First-principles data

Na3Cu5O4 (Cm) (on the lattice of In3Cu5O4) was studied in PBE+D3(BJ), where its calculated band gap equals 0.52 eV.
Within Tersoff (force field), monoclinic ordered Ge₀.₆₂₅Si₀.₃₇₅ (Cm, no. 8) ((001) biaxial strain, ε = -4.5%) is found to have an energy relative to the unstrained cell of 51.37 meV/atom and a mean in-plane stress, positive in tension of -8.804 GPa.
Within rigid-ion Morse (force field), cubic ordered Sn₀.₅Si₀.₅O₂ (F4̄3m, no. 216) is found to have a volume of 22.5 Å³/atom.
HfVCl8 (P2) was studied in PBE+D3(BJ), where its net magnetic moment equals 0.10 μB/atom.
Within DFT (PBEsol), HfTi2NiSi4 (Pm) (at 15 GPa) is found to have a lattice constant a of 4.930 Å, a lattice constant b of 3.821 Å, a lattice constant c of 5.822 Å, a density of 6.929 g/cm³, a mean distance to the nearest neighbour of 2.403 Å and a shortest distance from Ti to its first shell of neighbours of 2.510 Å.
AgCu2Ti (F-43m) was studied in DFT-LDA, where its formation energy equals 0.03 eV/atom.
Within EAM (force field), orthorhombic FePtPdNi (Cmmm, no. 65) is found to have a volume of 12.8 Å³/atom.
Within DFT-LDA, Zr2CoCu (Pm) is found to have a calculated band gap of 0.00 eV.
Within rVV10, rhombohedral CdSiSeTe₂ (R3m, no. 160) ((0001) biaxial strain, ε = -2.4%) (remark: doubtful: the k-mesh, or the interpolation on it, may be too coarse) is found to have a density of states within about 0.2 eV of the Fermi level of 0.447 states/eV per atom.
trigonal SnSi₅C₆ (P3m1, no. 156) (+1.6% uniaxial deformation along [0001]) was studied in DFT (PBE), where its mean electron effective mass equals 0.43 m_e.
Within DFT (PBE), rhombohedral Ag₂Sb₂O₃Se₃ (R3, no. 146) (at a pressure of 4 GPa) is found to have a density of states within about 0.2 eV of the Fermi level of 0.087 states/eV per atom.
orthorhombic CsAgMnO₃ (Cmcm, no. 63) was studied in r2SCAN meta-GGA, where its largest spin moment on one atom equals 2.830 μB.
cubic TaMo₃C₄ (Pm3̄m, no. 221) was studied in SevenNet-0 (machine-learned potential) (remark: without LO-TO splitting), where its highest zone-center phonon frequency equals 397 cm-1.
trigonal Al₅GaP₆ (P31m, no. 157) was studied in DFT (PBE), where its static dielectric constant equals 10.9.
tetragonal WSi2 (I4/mmm) (-1.2% uniaxial strain along [110]) was studied in LDA+SOC, where its calculated band gap equals 0.00 eV. Measurements on WSi2 (hexagonal, P6222) find a band gap of 0.4 eV (film, thermal gap from intrinsic region above 800 K, metastable phase, sheet resistivity vs temperature).
Within r2SCAN meta-GGA, cubic LiPdGa₂ (Fm3̄m, no. 225) (remark: without LO-TO splitting) is found to have a highest zone-center phonon frequency of 355 cm-1.
HfMoN2 (Imm2) (-0.5% uniaxial strain along [100]) was studied in DFT (PBE), where its lattice constant a equals 2.982 Å, its lattice constant b equals 11.59 Å, its lattice constant c equals 5.093 Å, its density equals 11.41 g/cm³, its mean distance to the nearest neighbour equals 2.209 Å and its shortest distance from N to its first shell of neighbours equals 2.193 Å.
trigonal ordered Bi₂Te₀.₅Se₀.₅ (P3̄m1, no. 164) was studied in SevenNet-0 (machine-learned potential), where its volume equals 34.6 Å³/atom.
tetragonal CaPbZr₂O₆ (P4/mmm, no. 123) was studied in DFT (PBE) (remark: doubtful), where its hole mass (harmonic mean over directions) equals 1.871 m_e.
ilmenite CdSnO₃ (R3̄, no. 148) (+4.5% biaxial strain parallel to (112̄0), zero out-of-plane strain) was studied in DFT (PBEsol), where its calculated band gap equals 0.61 eV. Measurements on unstrained CdSnO3 (ilmenite, R-3) find a band gap of 3.07 eV.
Within MACE-MPA-0 (machine-learned potential), trigonal LiScS₂ (P3m1, no. 156) (with the lattice vectors of LiAlS₂) is found to have a lowest optical phonon at the zone centre (negative if imaginary) of -52.51 cm⁻¹.
Within DFT (PBE), a 2D sheet of TiS₂ is found to have an electron affinity of 5.72 eV.
cubic SrF₂ (Fm3̄m, no. 225) (+2.4% biaxial strain parallel to (110), zero out-of-plane strain) was studied in DFT (PBEsol), where its calculated smallest direct gap equals 6.676 eV.
tetragonal TiNbO₄ (P4̄m2, no. 115) (at a pressure of 1.5 GPa) was studied in DFT (PBEsol), where its change in volume equals -0.857 %.